Computed values

At the r²SCAN+D3(BJ) level, the (010) facet of MgZn4Se4Te in Cm, monoclinic (t_film = 8.2 Å) shows a surface energy of 0.53 J/m2. At the r²SCAN+SOC level, the (001) facet of scandium digermanide (ScGe2) in Cmcm, orthorhombic (t_film = 3.8 Å) (remark: doubtful: it includes the strain energy of another functional's geometry) shows a surface energy of 0.93 J/m2. According to r²SCAN, the (11-20) surface of Ir2Co3Ag in P3m1 (4.0 Å film) has a surface energy of 2.25 J/m2. According to SevenNet-0 (machine-learned potential), the (110) facet of Ta5Pd in P4/mmm, tetragonal (t_film = 9.3 Å) has a surface energy of 2.10 J/m2. At the PET-OMAD-S (machine-learned potential) level, the (0001) surface of BaSn3 in P63/mmc (5.4 Å film) shows a surface energy of 0.36 J/m2. According to SevenNet-0 (machine-learned potential), the (11-20) surface of NaCrSe2 in R3m (5.6 Å film) has a surface energy of 0.55 J/m2. According to r²SCAN+SOC, the (11-20) facet of BaThSb2 in R-3m, rhombohedral (t_film = 4.6 Å) (remark: doubtful: it includes the strain energy of another functional's geometry) has a surface energy of 0.70 J/m2. At the SOGGA level, the (100) facet of La4CoBi2 in I4/mmm, tetragonal (t_film = 9.9 Å) (remark: doubtful: it includes the strain energy of another functional's geometry) shows a surface energy of 0.83 J/m2. At the HSE level, the (100) facet of Ag2TeS in Cmc21, orthorhombic (t_film = 11.1 Å) (remark: doubtful: it includes the strain energy of another functional's geometry) shows a surface energy of 0.25 J/m2. According to r²SCAN, the (10-10) facet of La6AlSb2 in P-62m, hexagonal (t_film = 22.0 Å) has a surface energy of 0.76 J/m2. At the GGA-PBEsol level, the (100) surface of CrFeCo2 in I-4m2 (6.9 Å film) (remark: doubtful) shows a surface energy of 3.24 J/m2. At the GGA-PBEsol level, the (11-20) facet of Ir2RhCo3 in P3m1, trigonal (t_film = 6.6 Å) shows a surface energy of 2.82 J/m2. At the GGA-PBEsol level, the (100) facet of TiMo2Ga2 in P4/mbm, tetragonal (t_film = 13.3 Å) shows a surface energy of 2.80 J/m2. According to HSE, the (11-20) facet of Ti6Ta2Mo in P-3, trigonal (t_film = 3.9 Å) (remark: doubtful: it includes the strain energy of another functional's geometry) has a surface energy of 2.19 J/m2. At the HSE level, the (110) facet of Nb6CP2 in C2/m, monoclinic (t_film = 12.7 Å) (remark: doubtful: it includes the strain energy of another functional's geometry) shows a surface energy of 2.86 J/m2. At the HSE level, the (100) facet of CaMgGe in Pnma, orthorhombic (t_film = 14.8 Å) shows a surface energy of 0.86 J/m2. According to r²SCAN, the (010) facet of Sc2Ge2Se5 in Cm, monoclinic (t_film = 8.2 Å) has a surface energy of 0.31 J/m2. At the BEEF-vdW level, the (001) facet of Ti2As in I4/mmm, tetragonal (t_film = 7.0 Å) shows a surface energy of 1.58 J/m2. At the vdW-DF2 level, the (11-20) facet of rhombohedral barium bismuthate in R-3, rhombohedral (t_film = 12.4 Å) (remark: doubtful: it includes the strain energy of another functional's geometry) shows a surface energy of 0.70 J/m2. According to optB88-vdW, the (110) facet of CrNi4 in I4/m, tetragonal (t_film = 11.7 Å) (remark: doubtful: it includes the strain energy of another functional's geometry) has a surface energy of 3.06 J/m2. At the HSE level, the (010) facet of InAlTe3 in Cc, monoclinic (t_film = 19.3 Å) shows a surface energy of 0.30 J/m2. According to HSE, the (110) facet of Mg2ScPd in F-43m, cubic (t_film = 4.7 Å) (remark: doubtful: it includes the strain energy of another functional's geometry) has a surface energy of 0.96 J/m2. According to HSE, the (100) facet of Co3Ga in I4/mmm, tetragonal (t_film = 7.2 Å) (remark: doubtful: it includes the strain energy of another functional's geometry) has a surface energy of 1.47 J/m2. At the GAM level, the (010) surface of Pb2Cd2S3Te in Cm (8.2 Å film) (remark: doubtful: it includes the strain energy of another functional's geometry) shows a surface energy of 0.07 J/m2. At the rigid-ion Morse (force field) level, the (110) facet of β-erbium disilicate (t_film = 5.3 Å) shows a surface energy of 1.32 J/m2. At the GGA-PBEsol level, the (010) facet of iron(II) pyrophosphate (Fe2P2O7) in P21/c, monoclinic (t_film = 14.7 Å) shows a surface energy of 0.56 J/m2. At the r²SCAN+SOC level, the (010) facet of Ba5SnS6 in C2/m, monoclinic (t_film = 13.3 Å) (remark: doubtful: it includes the strain energy of another functional's geometry) shows a surface energy of 0.60 J/m2. At the GGA-PBEsol level, the (10-10) facet of AuCuSn2 in P-3m1, trigonal (t_film = 7.3 Å) shows a surface energy of 0.84 J/m2. According to r²SCAN, the (100) surface of BaAu2InSn in I-4m2 (9.3 Å film) has a surface energy of 0.68 J/m2. According to GGA-PBEsol, the (001) facet of Sc5BiSe4 in Immm, orthorhombic (t_film = 9.7 Å) has a surface energy of 0.94 J/m2. At the HSE level, the (001) facet of HfVGe in P4/nmm, tetragonal (t_film = 7.2 Å) (remark: doubtful: it includes the strain energy of another functional's geometry) shows a surface energy of 2.50 J/m2. At the MACE-MPA-0 (machine-learned potential) level, the (110) facet of Co5CuGa4 in P4/mmm, tetragonal (t_film = 8.0 Å) shows a surface energy of 1.53 J/m2.